{"compound": "rock salt HfN", "method": "r²SCAN", "DOS within ~0.2 eV of EF [states/eV per atom]": 0.289, "mean magnitude of the group velocity on the Fermi surface [10⁵ m/s]": 11.46}
{"compound": "Hf3Zr2N5", "space_group": "I4/mmm", "system": "+2.25% shear strain between [100] and [001]", "method": "LDA", "DOS within ~0.2 eV of EF [states/eV per atom]": 0.310, "energy relative to the unstrained structure [meV atom⁻¹]": 2.369, "shear component of the stress tensor [GPa]": 2.971}
{"compound": "D023 HfAl₃", "system": "pressurized to 2.5 GPa", "method": "GGA-PBE", "DOS within ~0.2 eV of EF [states/eV per atom]": 0.284}
{"compound": "Cu₂ZnSiO₄", "space_group": "P3̄m1, trigonal", "method": "RPBE", "remark": "doubtful: the run may have ended in a false, metastable or unconverged electronic or spin state", "DOS within ~0.2 eV of EF [states/eV per atom]": 0.386, "largest local spin magnetic moment μ_spin [μ_B]": 0.000}
{"compound": "Sn3Ge2", "space_group": "R-3m", "method": "rVV10", "DOS within ~0.2 eV of EF [states/eV per atom]": 0.541}
{"compound": "Ta₃GeSn₂", "space_group": "P3m1, trigonal", "method": "r²SCAN", "DOS within ~0.2 eV of EF [states/eV per atom]": 0.639}
{"compound": "1T-TiTe₂", "method": "r2SCAN+rVV10", "DOS within ~0.2 eV of EF [states/eV per atom]": 0.395, "mean magnitude of the group velocity on the Fermi surface [10⁵ m/s]": 4.075}
{"compound": "CdAg₂Sn", "space_group": "F4̄3m, cubic", "method": "GGA-PBEsol", "remark": "doubtful", "DOS within ~0.2 eV of EF [states/eV per atom]": 0.352}
{"compound": "CoCuSn₂", "space_group": "Pmn2₁, orthorhombic", "method": "GGA-PBE", "DOS within ~0.2 eV of EF [states/eV per atom]": 0.498}
{"compound": "YB6", "space_group": "Pm-3m", "system": "+0.75% biaxial strain in the (111) plane", "method": "GGA-PBEsol", "DOS within ~0.2 eV of EF [states/eV per atom]": 0.121, "energy relative to the unstrained structure [meV atom⁻¹]": 0.442, "direction-averaged in-plane stress σip (positive for tension) [GPa]": 1.244}
{"compound": "Hf₂ZrTiN₄", "space_group": "Cm, monoclinic", "system": "-1.5% isotropic strain within the (010) plane", "method": "GGA-PBE", "DOS within ~0.2 eV of EF [states/eV per atom]": 0.370, "energy relative to the unstrained structure [meV atom⁻¹]": 8.401, "direction-averaged in-plane stress σip (positive for tension) [GPa]": -8.109}
{"compound": "NbVC₂", "space_group": "R3̄m, rhombohedral", "method": "r²SCAN", "DOS within ~0.2 eV of EF [states/eV per atom]": 0.424, "mean magnitude of the group velocity on the Fermi surface [10⁵ m/s]": 4.879}
{"compound": "rock-salt YS", "space_group": "Fm-3m", "method": "PW91", "DOS within ~0.2 eV of EF [states/eV per atom]": 0.458, "mean magnitude of the group velocity on the Fermi surface [10⁵ m/s]": 8.766}
{"compound": "Pt₂Ge", "space_group": "P6₃/mmc, hexagonal", "method": "r²SCAN", "DOS within ~0.2 eV of EF [states/eV per atom]": 0.482}
{"compound": "SrHfTe₆", "system": "two-dimensional crystal, biaxial in-plane strain ε = +1%", "method": "BLYP", "DOS within ~0.2 eV of EF [states/eV per atom]": 0.509, "energy relative to the unstrained structure [meV atom⁻¹]": 2.148, "average in-plane stress σ2D (+ tensile, − compressive) [N/m]": 1.359}
{"compound": "Li₃Ag₃Sn₂", "space_group": "R3m, rhombohedral", "system": "-1% strain applied along the [11̄00] axis", "method": "rSCAN", "DOS within ~0.2 eV of EF [states/eV per atom]": 0.242}